Calculated properties

We ran transition-state theory on rev-vdW-DF2//r²SCAN+rVV10 on (tert-butyl)phosphine adsorbed on dehydrated a-SiO2 (1.4 free OH nm⁻², strained and exposed Si) (surface cell area 1.45 nm², p = 10 Pa) (remark: not checked against measurements; one patch of a glass that a learned potential made; the slab has a lower form) and found that its log10 of the equilibrium fractional coverage by the intact molecule, ignoring reactions (250 °C) is -3.0.